DFT results

| Formula | Symmetry | Theory | Density of states within about 0.4 eV of the Fermi energy [states/eV per atom] |
|---|---|---|---|
| Y6AsBi3Sb2 | #5 | DFT (PBEsol) | 0.181 |